Simulation summary

formula & case & method & Ru 4d character of the orbital vacated on vertical ionization [%] & N 2p character of the orbital vacated on vertical ionization [%] & O 2p character of the orbital vacated on vertical ionization [%] & C 2p character of the orbital vacated on vertical ionization [%] & RMS radius of the vertically ionized orbital [angstrom] \\
\hline
gaseous Ru(NH2)(hfac)(CO)2 & name: amidodicarbonyl(hexafluoroacetylacetonato)ruthenium & ωB97M-V//ωB97X-D3(BJ) & 40 & 31 & 13 & 10 & 1.9 \\